Calculated properties

Crystal & Space group & Method & Remark & Result \\
\hline
Ti3Pt4Bi2Sb2 & I-42m & r2SCAN & - & energy of formation -0.74 eV/atom \\
monoclinic YCu$_{11}$Si & C2/m, monoclinic & r2SCAN & - & states at the Fermi level 0.34 per eV per atom \\
La3Pd2CuIn3 & P-62m & r2SCAN & metallic, and in good metals electrons carry most of the heat & electronic thermal conductivity by Wiedemann Franz at 300 K 15 W/(m K); bulk over shear modulus 3.33; longitudinal sound speed 3.58 km/s; transverse sound speed 1.66 km/s; mean sound speed 1.87 km/s; Debye temperature 193 K; minimum lattice thermal conductivity 0.46 W/(m K) \\
hexagonal Hf$_{6}$RhIn$_{2}$ & P-62m, hexagonal & r2SCAN & - & interband ε2 (0.5 eV) 47; interband ε2 (0.75 eV) 32; interband ε2 (1 eV) 25; interband ε2 (1.25 eV) 21; interband ε2 (1.5 eV) 19; interband ε2 (2 eV) 17 \\
orthorhombic Ca$_{5}$Mg$_{2}$Ga$_{2}$ & Cmce, orthorhombic & r2SCAN & - & states at the Fermi level 0.81 per eV per atom \\
tetragonal BaSc$_{2}$Pt$_{2}$ & I4/mmm, tetragonal & r2SCAN & - & electrons per atom (filled shells, Ba 5p) 6.0; band centre from the Fermi level (filled shells, Ba 5p) -13.84 eV; electrons per atom (filled shells, Sc 3d) 1.8; band centre from the Fermi level (filled shells, Sc 3d) -2.43 eV; electrons per atom (filled shells, Pt 5d) 9.1; band centre from the Fermi level (filled shells, Pt 5d) -3.80 eV \\
cubic Ag$_{2}$ZrIn & Fm-3m, cubic & r2SCAN & - & bulk modulus 115 GPa \\
VW2Mo & P4/mmm & r2SCAN & - & interband ε2 (0.5 eV) 62; interband ε2 (0.75 eV) 37; interband ε2 (1 eV) 37; interband ε2 (1.25 eV) 38; interband ε2 (1.5 eV) 32; interband ε2 (2 eV) 24 \\
tetragonal CaYGa$_{2}$ & P4/mmm, tetragonal & r2SCAN & - & unscreened plasma energy of free electrons 5.00 eV; least unscreened plasma energy over polarisations 4.81 eV; lowest plasmon 11.59 eV; sunlight absorbed by an opaque piece 40 %; daylight through a 10 nm film 16 %; width of hyperbolic range 0.00 eV \\
cubic Co$_{3}$Al & Fm-3m, cubic & r2SCAN & - & nearest neighbours (Co–Al) 2.45 Å; nearest neighbours (Co–Co) 2.45 Å \\
cubic Sc$_{4}$Ru$_{7}$As$_{6}$ & Im-3m, cubic & r2SCAN & - & shear modulus 104 GPa; Young's modulus 262 GPa; Poisson ratio 0.26; density 8.35 g/cm³; hydrostatic bulk modulus 183 GPa; universal anisotropy index 0.01 \\
monoclinic Ca$_{2}$LuRuO$_{6}$ & P2$_{1}$/c, monoclinic & r2SCAN & - & energy above hull 0.0 meV/atom; cohesive energy 5.93 eV/atom; density 6.04 g/cm³ \\